DFT results

compound  space group  case  method  remark  work function Φ [eV]
CuPt4  I4/m, No. 87  (110) face, thickness t = 8.6 Å  HSE06 hybrid DFT  -  5.49
BiCo2O6  P-31m, No. 162  (11-20) face, thickness t = 7.3 Å  DFT-LDA  doubtful  6.53
AgCo5Ti4  P4/mmm, No. 123  (110) face, thickness t = 6.3 Å  BEEF-vdW  -  4.47
InNi2Mg  -  (10-10) slab, ~11 Å thick, indexed on the ordered crystal's axes, outermost In replaced by Al  DFT-LDA  -  4.54